Computed values

| Formula | Symmetry | System | Functional | Remark | Result |
|---|---|---|---|---|---|
| HfSiO4 | I4_1/amd | phosphorus dopant on a silicon site neighboring a silicon monovacancy | r2SCAN meta-GGA | P_Si–v_Si(-5) has rearranged away from the named sites; P_Si–v_Si(-5) may not be converged; P_Si–v_Si can rearrange into a lower defect; v_Si(-4) may not be converged; v_Si can rearrange into a lower defect | binding energy (positive if they attract) (P_Si(-1) + v_Si(-4) → P_Si–v_Si(-5)) -0.64 eV |
| β-Ga2O3 | C2/m | Li on Ga's site next to Li on Ga's site | HSE06 hybrid DFT | the host may rearrange around Li_Ga–Li_Ga(+2) | binding energy (positive if they attract) (Li_Ga(+1) + Li_Ga(+1) → Li_Ga–Li_Ga(+2)) 1.78 eV |
| alpha-Al2O3 | R-3c | Hf on Al's site next to interstitial H | HSE06 hybrid DFT | - | binding energy (positive if they attract) (Hf_Al(+1) + H_i(+1) → Hf_Al–H_i(+2)) -0.26 eV; binding energy (positive if they attract) (Hf_Al(+1) + H_i(-1) → Hf_Al–H_i(0)) 2.15 eV; binding energy (positive if they attract) (Hf_Al(0) + H_i(-1) → Hf_Al–H_i(-1)) 1.38 eV; binding energy (positive if they attract) (Hf_Al(-1) + H_i(-1) → Hf_Al–H_i(-2)) 0.87 eV |
| rhombohedral LaAlO3 | R-3c | Hf on Al's site next to a vacancy of La | r2SCAN meta-GGA | - | binding energy (positive if they attract) (Hf_Al(+1) + v_La(-3) → Hf_Al–v_La(-2)) 0.78 eV |